First-principles data

Q: What does harmonic transition-state theory on RPBE//rev-vdW-DF2 give for CH3CH2OH* → CH2CH2OH* + H* on Ru(0001) precovered with 9.8 CO/nm² (1.02 nm² cell) (remark: any barrier to entering the layer is left out)?
A: The log10 of the probability of reaction per impinging gas molecule at 300 °C, provided the layer does not block it is -21.0.

Q: What does harmonic transition-state theory on RPBE//rev-vdW-DF2 give for the reaction Rh(CH2CHCHCH2)(Cp)* → Rh(Cp)* + CH2CHCHCH2* on Rh(111) precovered with 10.2 O per nm² (1.57 nm² cell) (remark: any barrier to entering the layer is left out; DFT didn't follow the whole path; may be too fast, as any rise to the separated fragments isn't counted)?
A: The log10 of the probability of reaction per impinging gas molecule at 300 °C, provided the layer does not block it is -18.2.

Q: What does harmonic transition-state theory on r²SCAN+rVV10//rev-vdW-DF2 give for the decomposition of HCOOH* into COOH* and H* over Ir(211) with MeCp preadsorbed at 1.6 × 10¹⁴ cm⁻² (1.82 nm² cell) (remark: the same calculation in rev-vdW-DF2 missed its lab check on clean surfaces' barriers; any barrier to entering the layer is left out)?
A: The log10 of the probability of reaction per impinging gas molecule at 300 °C, provided the layer does not block it is 0.0.